PBEsol predicts that K2GaYO4 (#10) (lattice fixed to that of K2GaInO4) has a lowest zone-center optical phonon frequency (negative if imaginary) of 107.1 1/cm. PBEsol gives CaSnN2O8 (#12) a lowest zone-center optical phonon frequency (negative if imaginary) of -117.0 1/cm, a mean electronic dielectric constant ε_∞ of 3.575 and a polarization-averaged long-wavelength refractive index of 1.891. SevenNet-l3i5+D3(BJ) (machine-learned potential) gives Sn3S2Se4 (P3m1) (-1% uniaxial strain along [0001]) a lowest zone-center optical phonon frequency (negative if imaginary) of 20.44 1/cm. HSE06 predicts that CsCl-type PdAl ((001) biaxial strain, ε = +2.4%) (remark: doubtful: the k-mesh, or the interpolation on it, may be too coarse) has a lowest zone-center optical phonon frequency (negative if imaginary) of 212.8 1/cm. PBEsol gives TiTaZn4 (P4/mmm) a lowest zone-center optical phonon frequency (negative if imaginary) of 87.13 1/cm, a phonon-limited basal-plane resistivity at room temperature of 9.151 μΩ·cm, an e-ph resistivity at room temperature (I ∥ c) of 27.56 μΩ·cm, an EPC constant λ of 0.231 and an electronic MFP λ_e (T = 300 K) of 12.50 nm. PET-OMat-S (machine-learned potential) gives LaNiCuZn (#160) a lowest zone-center optical phonon frequency (negative if imaginary) of 83.38 1/cm. PBEsol predicts that Ca2SF2 (#164) has a lowest zone-center optical phonon frequency (negative if imaginary) of 155.7 1/cm, a mean electronic dielectric constant ε_∞ of 3.443, a Tr(κ_L)/3 at room temperature of 6.580 W m-1 K-1, a κ_ph(300 K) perpendicular to the c axis of 6.100 W m-1 K-1, a lattice thermal conductivity κ_L along c at room temperature of 7.538 W m-1 K-1 and an average κ_L at room temperature (isotopically pure) of 6.642 W m-1 K-1. LDA predicts that MgZrRhIn (#216) has a lowest zone-center optical phonon frequency (negative if imaginary) of 83.88 1/cm. PBEsol predicts that ScSnIO6 (#149) (+2.4% equibiaxial strain in (0001), other strain components zero) has a lowest zone-center optical phonon frequency (negative if imaginary) of 33.94 1/cm. HSE06 predicts that CdHgS2 (#122) ((100) biaxial strain, ε = +1%) has a lowest zone-center optical phonon frequency (negative if imaginary) of 35.14 1/cm. r2SCAN+D3(BJ) gives HfSSe (#156) ((0001) biaxial strain, ε = -0.8%) a lowest zone-center optical phonon frequency (negative if imaginary) of 18.36 1/cm. r2SCAN predicts that Cs2KYCl6 (Fm-3m) (on the lattice of Cs2KScCl6) has a lowest zone-center optical phonon frequency (negative if imaginary) of -46.27 1/cm, a mean electronic dielectric constant ε_∞ of 2.597, a polarization-averaged long-wavelength refractive index of 1.611 and a signed birefringence (n_ε − n_ω) of 0.000.